Hg2SiO4 in Fddd, No. 70 by r²SCAN => density 8.18 g cm⁻³, formation energy with respect to competing phases 15 meV per atom, cohesive energy per atom 3.91 eV per atom
Ag2Ti4O9 in P-3c1, No. 165 by GGA-PBEsol => density 5.25 g cm⁻³, formation energy with respect to competing phases 68 meV per atom
ZnAl2S4 in P-3m1 by r²SCAN+D4 => density 2.93 g cm⁻³, formation energy with respect to competing phases 120 meV per atom [experiment: ZnAl2S4 (wurtzite, P63mc): density 2.727 g/cm³ (prepared at 1100 C, X-ray diffraction)]
LiMgAlS3 in Cc by r²SCAN => density 2.05 g cm⁻³, formation energy with respect to competing phases 22 meV per atom, cohesive energy per atom 4.14 eV per atom
CoPt2 in C2/m, No. 12 by r²SCAN => density 17.60 g cm⁻³, formation energy with respect to competing phases 69 meV per atom, cohesive energy per atom 5.45 eV per atom, total density of states (TDOS) at EF 0.73 per eV per atom
ordered Cd0.75Zn0.25Se in P-43m, No. 215 by r²SCAN+rVV10 => density 5.57 g cm⁻³, formation energy with respect to competing phases 9 meV per atom, cohesive energy per atom 2.80 eV per atom
MgBe31C16 in I-43m by r²SCAN+rVV10 => density 2.47 g cm⁻³, formation energy with respect to competing phases 46 meV per atom, cohesive energy per atom 5.35 eV per atom
CsLaCo2Ni2As4 in P-4m2 by r²SCAN => density 6.64 g cm⁻³, cohesive energy per atom 4.10 eV per atom, total density of states (TDOS) at EF 0.46 per eV per atom
Co2Ga2GeSb in R3m by r²SCAN => density 7.90 g cm⁻³, formation energy with respect to competing phases 146 meV per atom, cohesive energy per atom 3.62 eV per atom, total density of states (TDOS) at EF 0.60 per eV per atom
scheelite-type CaMoO4 in I41/a by r²SCAN+U => density 4.27 g cm⁻³, formation energy with respect to competing phases -185 meV per atom [experiment: density 4.23 g/cm³ (powellite)]
Ag6SnF12 in R-3 by r²SCAN => density 5.74 g cm⁻³, formation energy with respect to competing phases 5 meV per atom, cohesive energy per atom 3.25 eV per atom, total density of states (TDOS) at EF 0.44 per eV per atom
Tc3Ge in P63/mmc, No. 194 by r²SCAN => density 10.69 g cm⁻³, formation energy with respect to competing phases 155 meV per atom, cohesive energy per atom 5.60 eV per atom, total density of states (TDOS) at EF 1.08 per eV per atom
Be4Ga3Ge2As3Te4 in P2221, No. 17 by r²SCAN+rVV10 => density 5.18 g cm⁻³, formation energy with respect to competing phases 45 meV per atom, cohesive energy per atom 3.59 eV per atom
Ba2Pt3O8 in R-3m, No. 166 by r²SCAN => density 8.10 g cm⁻³, formation energy with respect to competing phases 60 meV per atom, cohesive energy per atom 4.79 eV per atom
germanium diiodide (GeI2) in Fddd, No. 70 by r²SCAN+rVV10 => density 5.07 g cm⁻³, formation energy with respect to competing phases 19 meV per atom, cohesive energy per atom 2.61 eV per atom [experiment: GeI2 (P-3m1): cohesive energy 2.31 eV per atom (heats of formation)]
trinickel silicide (Ni3Si) in I-4, No. 82 by r²SCAN => density 7.80 g cm⁻³, formation energy with respect to competing phases 82 meV per atom, cohesive energy per atom 4.99 eV per atom, total density of states (TDOS) at EF 0.63 per eV per atom [experiment: Ni3Si (Cu3Au type, Pm-3m): density 7.905 g/cm³]
scandium chromite (ScCrO3) in Pnma, No. 62 by r²SCAN+U => density 4.83 g cm⁻³, formation energy with respect to competing phases 23 meV per atom
Sc4SbS2 in Cmcm by r²SCAN => density 4.25 g cm⁻³, formation energy with respect to competing phases 16 meV per atom, cohesive energy per atom 5.09 eV per atom, total density of states (TDOS) at EF 0.37 per eV per atom
Ti5Ge3 in P63/mcm by r²SCAN => density 5.92 g cm⁻³, formation energy with respect to competing phases -44 meV per atom, cohesive energy per atom 5.12 eV per atom, total density of states (TDOS) at EF 0.55 per eV per atom
YbNiGe in Pnma, No. 62 by r²SCAN => density 9.81 g cm⁻³, formation energy with respect to competing phases -29 meV per atom, cohesive energy per atom 4.22 eV per atom, total density of states (TDOS) at EF 1.08 per eV per atom
Ti3NbC2N2 in R-3m, No. 166 by r²SCAN => density 5.93 g cm⁻³, formation energy with respect to competing phases 21 meV per atom, cohesive energy per atom 7.04 eV per atom, total density of states (TDOS) at EF 0.37 per eV per atom
Nb2Pt6B in I4/mcm, No. 140 by r²SCAN+rVV10 => density 16.64 g cm⁻³, cohesive energy per atom 6.63 eV per atom, total density of states (TDOS) at EF 0.761 per eV per atom
Ir2Nb9N8 in R3m by DFT-LDA => density 10.40 g cm⁻³, formation energy with respect to competing phases 79 meV per atom, total density of states (TDOS) at EF 0.30 per eV per atom
TaSi4N7 in F-43m by r²SCAN => density 4.78 g cm⁻³, formation energy with respect to competing phases 191 meV per atom, cohesive energy per atom 6.10 eV per atom